Calculated properties

## the aqueous cleavage of the Si-O bond of Si(OH)3-OB(OH)3⁻ (a cluster model of borosilicate glass) by H3PO4, 3 further explicit waters, etchant at 1 mol/L, associative path
ωB97M-V/SMD//B3LYP-D4 results
remark: this method missed its lab check
electronic energy of the pre-reaction complex with respect to the separated reactants: -93.5 kJ mol⁻¹
electronic energy of TS1 (Si–O bond formation) relative to the isolated reactants: -47.8 kJ mol⁻¹
electronic energy change from the separated reactants to the first intermediate (adduct): -53.3 kJ mol⁻¹
electronic energy of the second saddle point (H transfer) relative to the separated-reactant asymptote: -34.2 kJ mol⁻¹
ΔE$_{el}$(separated reactants → adduct IM2): -63.4 kJ mol⁻¹
electronic energy of the third transition state (Si–O bond breaking with hydrogen transfer) with respect to the isolated reactants: -50.6 kJ mol⁻¹

## amorphous oxide of Ga and Zn in the atomic ratio 1:5, O atom (bonded to 4 Zn; 3.16 Å from the defect) at an O vacancy (charge 0; the missing O was bonded to 1 Ga and 2 Zn; nearest metals Ga at 1.6 Å, Zn at 1.6 Å, Zn at 1.7 Å, Zn at 3.2 Å and Ga at 3.3 Å)
HSE06 on r²SCAN geometries results
remark: such values missed their lab check; a learned potential made the glass
electric quadrupole coupling constant C_Q of the O-17 nucleus: 2.99 MHz